| formula | system | method | remark | result |
|---|---|---|---|---|
| Al(N(CH3)2)2 adsorbed on Al/Rh-terminated RhAl(110) | - | rev-vdW-DF2 | - | nearest-neighbour Al_ads–Rh_surf distance 2.47 Å; shortest adsorbate-surface Al-Al bond length 2.66 Å; nearest-neighbour N_ads–Al_surf distance 2.20 Å; Al–N bond length in the adsorbate 1.91 Å; length of the longest C-N bond within the adsorbed species 1.48 Å |
| Al adatom on Rh(111) already carrying 11.9 AlF species/nm² | in-plane cell area 1.01 nm² | rev-vdW-DF2 | the layer rearranges into a higher form than its reference, and a lower one may exist; the search may have missed a lower arrangement of the layer | nearest-neighbour Al_ads–Rh_surf distance 2.43 Å |